Simulation summary

Q: What does AM05 give for Cd1 Mg1 Te2 (space group P4/mmm)?
A: The theoretical electronic band gap is 0.00 eV.

Q: What does GGA-PBEsol give for V2CrMo3Mn6 (space group I4mm) (at 4.5 GPa)?
A: The theoretical electronic band gap is 0.00 eV.

Q: What does r2SCAN+rVV10 give for Se2 Ta1 (space group R-3m)?
A: The theoretical electronic band gap is 0.00 eV.
Measurements on Se2 Ta1 (2H, P63/mmc) find a band gap of 0 eV (a metal, no gap).

Task: estimate the GGA-PBEsol result for As2 Cs2 Pt1 (space group Cmcm).
Answer: theoretical electronic band gap 0.52 eV